At the r²SCAN+rVV10 level, HBr-adsorbed anatase TiO2(001) (3.1 HBr/nm², initially bare) (periodic surface cell, 1.28 nm² in area) (remark: a rebuilt layer, which a real surface needn't reach; the starting surface has a lower form) shows a Q_Bader (mean) of added Br bound to 1 Ti of -0.54 e and a d_Br-Ti (avg.), added Br bound to 1 Ti of 2.448 Å. At the r2SCAN level, substitutional Au paired with Mn in an interstitial position in Si (energetically preferred configuration in each charge state) shows a relaxation volume (charge state -1, electron reservoir at the VBM) of 10.5 Å^3, a relaxation volume (charge state -1, electron reservoir at the CBM) of 13.3 Å^3, a dΔE_f/dε for (001) in-plane biaxial strain (positive in tension), q = -1, εF = 0 at the VBM of -80 meV/%, a rate of change of the formation energy with uniaxial-stress tensile strain along [110], q = -1, Fermi energy at the valence band edge, lowest value over orientations of -42 meV/% and a maximum strain derivative of the defect formation energy over orientations, uniaxial tension along [110], charge state -1, Fermi level at the VBM of -33 meV/%. At the r2SCAN level, As substituting for Ga at the Ga-core Lomer edge dislocation in cubic GaAs (F-43m) (Burgers vector 1/2⟨110⟩, line along ⟨110⟩, glide plane (001), core structure: 5/7 ring, one defect per 16.0 Å of line) (remark: not checked against measurements; the crystal between the cell's cores is strongly sheared) shows a bulk defect level (+2/+1) above Ev of 0.22 eV and a bulk defect level (+1/0) above Ev of 0.61 eV. At the r2SCAN level, a substitutional Zn impurity at the In site paired with H in an interstitial position in bixbyite In2O3 (In site with O coordination number 6 and average bond distance 2.19 Å, supercell moment 1 μB for charge +1, 0 μB for charge 0, metastable atomic arrangement for charge +1) (remark: from an extrapolated curve; such values missed their lab check) shows a structural relaxation energy of the q = +1 state from the atomic positions of the q = 0 state of 0.39 eV and a Huang–Rhys S of the final charge state +1 after a vertical transition at the geometry of charge state 0 of 8.6.